Simulation summary

[PET-OMAD-S (machine-learned potential)] orthorhombic Zr4CN in Cmmm, No. 65, +1% equibiaxial strain in (010): ΔE vs. the undeformed cell = 3.363 meV/atom, average in-plane stress (tensile positive) = 3.418 GPa
[DFT (PBEsol)] CsSrCO3F in P-6m2, +1.5% biaxial strain in the (11-20) plane: ΔE vs. the undeformed cell = 2.074 meV/atom, average in-plane stress (tensile positive) = 1.247 GPa
[PET-OMAD-S (machine-learned potential)] antifluorite Li2O, +1.5% uniaxial deformation along [001]: ΔE vs. the undeformed cell = 1.126 meV/atom, uniaxial normal stress (compression negative) = 2.987 GPa
[SevenNet-l3i5 (machine-learned potential)] orthorhombic SrTiSi2O7 in Cmcm, No. 63, +0.75% uniaxial deformation along [001]: ΔE vs. the undeformed cell = 0.518 meV/atom, uniaxial normal stress (compression negative) = 1.716 GPa
[GFN1-xTB (tight binding)] 8H-SiC in P63mc, No. 186, +3% uniaxial deformation along [1-100]: ΔE vs. the undeformed cell = 10.84 meV/atom, uniaxial normal stress (compression negative) = 10.23 GPa
[rigid-ion Morse (force field)] orthorhombic Sr4SiGeO8 in F222, No. 22, [100]–[001] shear strain: +1.5%: ΔE vs. the undeformed cell = 0.290 meV/atom, shear stress = 0.382 GPa
[DFT (PBEsol)] monoclinic In2TiF6 in C2/m, No. 12, [001]–[010] shear strain: +1.5%: ΔE vs. the undeformed cell = 0.037 meV/atom, shear stress = 0.045 GPa
[rVV10] triclinic ordered InSe2.5S0.5 in P1, No. 1, +2% [001] uniaxial strain, lateral dimensions fixed: ΔE vs. the undeformed cell = 1.629 meV/atom, uniaxial normal stress (compression negative) = 0.866 GPa
[vdW-DF3-opt2] trigonal In2Ga2PAs3 in P3m1, No. 156, +3.6% uniaxial deformation along [0001]: ΔE vs. the undeformed cell = 10.96 meV/atom, uniaxial normal stress (compression negative) = 3.947 GPa
[r2SCAN+D3(BJ)-ATM] K3NaMoWO8 in P3m1, +1% uniaxial strain along [11-20], other dimensions held: ΔE vs. the undeformed cell = 0.279 meV/atom, uniaxial normal stress (compression negative) = 0.533 GPa
[DFT (r2SCAN)] triclinic TlTeS in P1, No. 1, under biaxial strain of +2.25% in the (001) plane, other dimensions fixed: ΔE vs. the undeformed cell = 3.178 meV/atom, average in-plane stress (tensile positive) = 0.668 GPa
[GFN1-xTB (tight binding)] InAl2P3 in P3m1, -0.5% biaxial strain in the (0001) plane: ΔE vs. the undeformed cell = 0.501 meV/atom, average in-plane stress (tensile positive) = -0.694 GPa
[DFT (PBEsol)] BeCdSn2SbAs3 in Cm, -3.6% biaxial strain in the (001) plane: ΔE vs. the undeformed cell = 18.39 meV/atom, average in-plane stress (tensile positive) = -3.275 GPa
[PET-MAD-S 1.6+D3(BJ) (machine-learned potential)] tetragonal ScGaAlN3 in I4mm, No. 107, under biaxial strain of +4.5% in the (110) plane, other dimensions fixed: ΔE vs. the undeformed cell = 56.23 meV/atom, average in-plane stress (tensile positive) = 17.98 GPa
[DFT (r2SCAN)] tetragonal MgZn2O3 in I-4m2, No. 119, under biaxial strain of -2.25% in the (110) plane, other dimensions fixed: ΔE vs. the undeformed cell = 12.04 meV/atom, average in-plane stress (tensile positive) = -7.304 GPa
[DFT (r2SCAN)] monoclinic CaMg5Se6 in C2/m, No. 12, -1% equibiaxial strain in (100): ΔE vs. the undeformed cell = 1.838 meV/atom, average in-plane stress (tensile positive) = -1.397 GPa
[DFT (PBEsol)] tetragonal BaMgZrSe4 in P4/nbm, No. 125, under biaxial strain of +2.4% in the (001) plane, other dimensions fixed: ΔE vs. the undeformed cell = 5.988 meV/atom, average in-plane stress (tensile positive) = 1.222 GPa
[SevenNet-0 (machine-learned potential)] wurtzite InSb, [0001]–[1-100] shear strain: +3%: ΔE vs. the undeformed cell = 1.163 meV/atom, shear stress = 0.338 GPa
[PET-OMat-S (machine-learned potential)] M'-GdTaO4, -1% equibiaxial strain in (001): ΔE vs. the undeformed cell = 1.920 meV/atom, average in-plane stress (tensile positive) = -2.422 GPa
[r2SCAN-L] tetragonal ordered Ge0.75Si0.25 in P-4m2, No. 115, +3% uniaxial deformation along [001]: ΔE vs. the undeformed cell = 8.118 meV/atom, uniaxial normal stress (compression negative) = 3.058 GPa
[PET-MAD-S 1.6 (machine-learned potential)] Hg2Mg2Se3Te in P-4m2, -0.8% biaxial strain in the (100) plane: ΔE vs. the undeformed cell = 0.773 meV/atom, average in-plane stress (tensile positive) = -0.535 GPa
[PET-OMAD-S (machine-learned potential)] tetragonal WPt2Cu in P4/mmm, No. 123, +0.75% equibiaxial strain in (100): ΔE vs. the undeformed cell = 1.932 meV/atom, average in-plane stress (tensile positive) = 2.840 GPa
[MEAM (force field)] tetragonal Ti3Pd5 in P4/mmm, No. 123, under biaxial strain of +1.6% in the (110) plane, other dimensions fixed: ΔE vs. the undeformed cell = 9.086 meV/atom, average in-plane stress (tensile positive) = 5.706 GPa
[DFT (PBEsol)] orthorhombic ordered W0.5Mo0.5O2 in Cmmm, No. 65, -2.25% uniaxial deformation along [001] (remark: doubtful): ΔE vs. the undeformed cell = 7.554 meV/atom
[DFT (PBEsol)] Zr3TiO8 in P-43m, +1.6% biaxial strain in the (001) plane, other dimensions held: ΔE vs. the undeformed cell = 8.752 meV/atom, average in-plane stress (tensile positive) = 7.823 GPa
[r2SCAN+rVV10] 3R-MoTe2 in R3m, -1.5% biaxial strain in the (0001) plane: ΔE vs. the undeformed cell = 5.870 meV/atom, average in-plane stress (tensile positive) = -2.373 GPa
[DFT-LDA] β-Si3N4 in P63/m, No. 176, -0.75% uniaxial deformation along [11-20]: ΔE vs. the undeformed cell = 0.567 meV/atom, uniaxial normal stress (compression negative) = -2.353 GPa
[hybrid DFT (HSE06)] orthorhombic Ta4Nb4MnFe in Cmmm, No. 65, +2.4% [010] uniaxial strain, lateral dimensions fixed (remark: doubtful): ΔE vs. the undeformed cell = 8.333 meV/atom
[DFT (r2SCAN)] rhombohedral Zn2Ga3AlO8 in R-3m, No. 166, -3% equibiaxial strain in (0001) (remark: doubtful: two programs disagree under PBEsol): ΔE vs. the undeformed cell = 25.18 meV/atom
[DFT (PBEsol)] orthorhombic YSc2GaN4 in Cmmm, No. 65, -0.8% equibiaxial strain in (001): ΔE vs. the undeformed cell = 1.993 meV/atom, average in-plane stress (tensile positive) = -3.228 GPa
[DFT (PBEsol)] rhombohedral Sc4In3N7 in R3m, No. 160, -3% uniaxial deformation along [0001]: ΔE vs. the undeformed cell = 11.21 meV/atom, uniaxial normal stress (compression negative) = -10.06 GPa
[PBEsol+D3] delafossite AgAlO2 in R-3m, No. 166, [0001]–[11-20] shear strain: +1.5%: ΔE vs. the undeformed cell = 0.015 meV/atom, shear stress = 0.053 GPa